Relaxed structures from a DFT study of Ru substituting for Ni at the Σ3 (111)[1-10] symmetric tilt grain boundary in CsCl-type NiAl

They can include metastable forms and reference structures, such as a clean host or a free molecule. Learned potentials proposed many of the starting structures, and made any amorphous part.

A bicrystal and its third vector (Al64Ni63Ru), relaxed in r2SCAN:
128
Lattice="8.0999 0 -0.0002 4.05 7.0148 -0.0002 -0.0007 -0.0004 27.149" pbc="T T T"
Al 1.016 0.587 0.002
Al 5.066 0.589 0
Al 3.043 4.093 0
Al 7.089 4.093 0
Ni 5.066 2.925 1.189
Ni 9.116 2.925 1.181
Ni 7.09 6.433 1.181
Ni 11.142 6.433 1.181
Al 9.116 5.263 1.737
Al 3.041 1.756 1.757
Al 7.091 1.756 1.757
Al 5.066 5.263 1.757
Ni 1.016 0.587 2.577
Ni 5.066 0.581 2.586
Ni 3.036 4.097 2.586
Ni 7.096 4.097 2.586
Al 5.066 2.926 3.527
Al 9.116 2.918 3.522
Al 7.084 6.437 3.522
Al 11.148 6.437 3.521
Ni 3.04 1.756 4.292
Ni 7.093 1.755 4.292
Ni 5.066 5.266 4.292
Ni 9.116 5.264 4.261
Al 1.017 0.587 5.129
Al 5.067 0.59 5.109
Al 3.044 4.093 5.109
Al 7.089 4.094 5.109
Ni 5.067 2.926 5.98
Ni 9.117 2.933 5.966
Ni 7.098 6.429 5.967
Ni 11.135 6.429 5.966
Al 3.036 1.753 6.779
Al 7.098 1.753 6.779
Al 5.067 5.271 6.779
Al 9.117 5.264 6.769
Ni 1.017 0.588 7.649
Ni 5.067 0.575 7.573
Ni 3.031 4.101 7.573
Ni 7.103 4.101 7.573
Al 5.067 2.926 8.416
Al 9.117 2.93 8.447
Al 7.095 6.431 8.447
Al 11.139 6.431 8.447
Ni 3.037 1.754 9.277
Ni 7.097 1.754 9.277
Ni 5.067 5.27 9.277
Ni 9.117 5.264 9.269
Al 5.067 0.563 10.043
Al 3.021 4.108 10.043
Al 7.114 4.108 10.043
Al 1.017 0.588 10.067
Ru 5.067 2.926 10.933
Ni 9.117 2.922 10.989
Ni 7.089 6.436 10.989
Ni 11.146 6.436 10.989
Al 3.03 1.75 11.836
Al 7.105 1.75 11.836
Al 5.068 5.279 11.836
Al 9.118 5.265 11.819
Ni 1.018 0.588 12.407
Ni 5.068 0.57 12.409
Ni 3.027 4.104 12.409
Ni 7.108 4.104 12.409
Al 5.068 2.926 13.579
Al 9.117 2.94 13.585
Al 7.104 6.427 13.585
Al 11.13 6.427 13.585
Ni 1.017 0.588 14.77
Ni 5.067 0.583 14.773
Ni 3.038 4.098 14.773
Ni 7.097 4.098 14.773
Al 3.041 1.756 15.339
Al 7.094 1.756 15.339
Al 5.067 5.266 15.34
Al 9.117 5.265 15.364
Ni 5.067 2.926 16.155
Ni 9.117 2.925 16.175
Ni 7.091 6.435 16.175
Ni 11.144 6.434 16.175
Al 1.017 0.588 17.114
Al 5.067 0.59 17.114
Al 3.043 4.094 17.114
Al 7.09 4.094 17.114
Ni 3.041 1.756 17.875
Ni 7.092 1.756 17.875
Ni 5.067 5.265 17.875
Ni 9.116 5.264 17.885
Al 5.066 2.926 18.699
Al 9.116 2.924 18.703
Al 7.09 6.434 18.703
Al 11.143 6.434 18.703
Ni 1.016 0.587 19.57
Ni 5.066 0.587 19.564
Ni 3.041 4.095 19.564
Ni 7.091 4.095 19.564
Al 3.042 1.757 20.369
Al 7.09 1.757 20.369
Al 5.066 5.263 20.369
Al 9.116 5.264 20.373
Ni 5.066 2.926 21.174
Ni 9.116 2.924 21.174
Ni 7.09 6.434 21.174
Ni 11.142 6.434 21.174
Al 1.016 0.587 22.039
Al 5.066 0.587 22.038
Al 3.041 4.094 22.038
Al 7.091 4.094 22.038
Ni 3.04 1.756 22.861
Ni 7.091 1.756 22.861
Ni 5.066 5.264 22.861
Ni 9.116 5.264 22.862
Al 5.065 2.925 23.627
Al 9.115 2.925 23.626
Al 7.091 6.432 23.626
Al 11.14 6.432 23.626
Ni 1.015 0.586 24.572
Ni 5.065 0.587 24.571
Ni 3.04 4.093 24.57
Ni 7.089 4.093 24.571
Al 3.04 1.756 25.393
Al 7.089 1.756 25.393
Al 5.065 5.262 25.393
Al 9.115 5.263 25.392
Ni 5.065 2.925 25.971
Ni 9.115 2.925 25.967
Ni 7.09 6.432 25.967
Ni 11.14 6.431 25.967

A bicrystal and its third vector (Al32Ni31Ru), relaxed in r2SCAN:
64
Lattice="4.05 0 -0.0002 0 7.0148 0.0035 -0.0017 0.0134 27.1737" pbc="T T T"
Al 1.015 0.584 -0.002
Ni 1.013 2.92 1.184
Ni 3.039 6.428 1.179
Al 1.014 5.26 1.736
Al 3.038 1.753 1.754
Ni 1.014 0.578 2.58
Ni 3.039 4.097 2.586
Al 1.014 2.918 3.521
Al 3.039 6.44 3.518
Ni 3.038 1.758 4.289
Ni 1.014 5.266 4.261
Al 1.014 0.592 5.122
Al 3.039 4.096 5.104
Ni 1.014 2.939 5.967
Ni 3.039 6.433 5.959
Al 3.038 1.754 6.771
Al 1.014 5.275 6.764
Ni 1.013 0.577 7.628
Ni 3.039 4.107 7.559
Al 1.014 2.935 8.414
Al 3.038 6.435 8.443
Ni 3.038 1.757 9.27
Ni 1.013 5.277 9.27
Al 3.038 4.133 10.044
Al 1.013 0.573 10.066
Ru 1.013 2.938 10.936
Ni 3.038 6.454 10.991
Al 1.013 5.293 11.847
Al 3.038 1.759 11.861
Ni 1.013 0.587 12.43
Ni 3.039 4.129 12.432
Al 1.014 2.959 13.596
Al 3.039 6.441 13.604
Ni 1.014 0.606 14.793
Ni 3.039 4.123 14.799
Al 3.039 1.776 15.355
Al 1.014 5.288 15.377
Ni 1.014 2.946 16.184
Ni 3.039 6.455 16.205
Al 1.014 0.611 17.135
Al 3.039 4.115 17.136
Ni 3.038 1.779 17.895
Ni 1.014 5.286 17.902
Al 1.014 2.946 18.724
Al 3.039 6.456 18.727
Ni 1.015 0.608 19.59
Ni 3.039 4.116 19.583
Al 3.039 1.779 20.39
Al 1.014 5.284 20.393
Ni 1.014 2.946 21.197
Ni 3.04 6.454 21.197
Al 1.014 0.608 22.059
Al 3.038 4.115 22.058
Ni 3.038 1.776 22.883
Ni 1.013 5.284 22.884
Al 1.013 2.946 23.648
Al 3.038 6.453 23.648
Ni 1.012 0.608 24.593
Ni 3.036 4.115 24.592
Al 3.037 1.777 25.414
Al 1.011 5.283 25.413
Ni 1.012 2.945 25.991
Ni 3.036 6.452 25.988
Al 3.037 4.1 27.17

A bicrystal and its third vector (Al16Ni15Ru), relaxed in r2SCAN:
32
Lattice="4.05 0 0 2.025 3.5074 -0.0001 0.0003 -0.0007 27.2544" pbc="T T T"
Ni 5.062 2.927 1.18
Al 3.037 1.757 1.742
Ni 1.012 0.588 2.586
Al 5.062 2.925 3.521
Ni 3.037 1.755 4.269
Al 1.013 0.586 5.117
Ni 5.063 2.925 5.968
Al 3.037 1.755 6.764
Ni 1.011 0.586 7.605
Al 5.062 2.924 8.432
Ni 3.037 1.755 9.267
Al 1.012 0.586 10.078
Ru 5.062 2.924 10.968
Al 3.037 1.756 11.912
Ni 1.012 0.587 12.496
Al 5.065 2.927 13.649
Ni 1.017 0.591 14.865
Al 3.042 1.759 15.432
Ni 5.067 2.929 16.264
Al 1.018 0.59 17.203
Ni 3.043 1.76 17.964
Al 5.069 2.929 18.793
Ni 1.021 0.591 19.659
Al 3.045 1.76 20.462
Ni 5.071 2.929 21.267
Al 1.02 0.59 22.133
Ni 3.044 1.758 22.953
Al 5.069 2.927 23.723
Ni 1.018 0.588 24.67
Al 3.042 1.757 25.485
Ni 5.067 2.926 26.066
Al 1.015 0.588 27.248
